At the r2SCAN meta-GGA level, La20Mn8AgC12Sb7 (Fm-3m) shows a mass density of 6.43 g/cc, an energy above the convex hull of competing phases of 9 meV/atom, a cohesion energy of 5.20 eV/atom and a DOS at E_F of 0.55 per eV per atom.

At the r2SCAN meta-GGA level, Cr2InSi (P-1) shows a mass density of 6.47 g/cc, an energy above the convex hull of competing phases of 89 meV/atom, a cohesion energy of 3.57 eV/atom and a DOS at E_F of 0.50 per eV per atom.

At the r2SCAN meta-GGA level, LaAl4Si3 (C2/m) shows a mass density of 3.32 g/cc, an energy above the convex hull of competing phases of 88 meV/atom, a cohesion energy of 4.24 eV/atom and a DOS at E_F of 0.31 per eV per atom.

At the r2SCAN meta-GGA level, CsIrZnH6 (Pnma) (spin polarization neglected) shows a mass density of 6.08 g/cc and a cohesion energy of 2.82 eV/atom.

At the r2SCAN meta-GGA level, β-tin Ge (I41/amd) shows a mass density of 6.46 g/cc, a cohesion energy of 3.52 eV/atom and a DOS at E_F of 0.356 per eV per atom. In experiments on Ge (Fd-3m), the density is 5.36 g/cm³ (298 K) and the cohesive energy is 3.9 eV per atom (sublimation energy).

At the r2SCAN meta-GGA level, Co3Cu5 (R-3m) shows a mass density of 9.17 g/cc, an energy above the convex hull of competing phases of 21 meV/atom, a cohesion energy of 4.19 eV/atom and a DOS at E_F of 0.46 per eV per atom.

At the r²SCAN+rVV10 level, Ni2GeTe5 (R-3m) shows a mass density of 7.21 g/cc, an energy above the convex hull of competing phases of 8 meV/atom, a cohesion energy of 3.49 eV/atom and a DOS at E_F of 0.46 per eV per atom.

At the r²SCAN+U level, TiNb2O4 (C2/m) shows a mass density of 5.88 g/cc, an energy above the convex hull of competing phases of 47 meV/atom and a DOS at E_F of 0.16 per eV per atom.

At the r2SCAN meta-GGA level, Fe5CoGaGe (Pmm2) shows a mass density of 8.36 g/cc, a cohesion energy of 4.43 eV/atom and a DOS at E_F of 0.503 per eV per atom.

At the r²SCAN+rVV10 level, PrScCdH7 (C2/m) (spin polarization neglected) shows a mass density of 5.05 g/cc and a DOS at E_F of 0.035 per eV per atom.

At the r²SCAN+rVV10 level, TaSe (P21/m) shows a mass density of 10.53 g/cc, an energy above the convex hull of competing phases of 65 meV/atom, a cohesion energy of 6.21 eV/atom and a DOS at E_F of 0.39 per eV per atom.

According to r2SCAN meta-GGA, Sr2RuO5 (C2/m) has a mass density of 5.62 g/cc, an energy above the convex hull of competing phases of -1 meV/atom, a cohesion energy of 5.19 eV/atom and a DOS at E_F of 0.10 per eV per atom.